According to r2SCAN+rVV10, a Cl atom (bonded to 3 Mo of the surface; one of 2 alike) of reacted SiCl2 (split into Si (on Mo) and 2 × Cl (on Mo)) on bare Mo(110) (coverage 0.89 per nm²) (remark: other products may be lower) has a shortest bond length Cl-Mo (to the surface) of 2.50 Å, a longest bond length Cl-Mo (to the surface) of 2.59 Å and a height above the adsorbate-free surface's top heavy atom of 2.0 Å.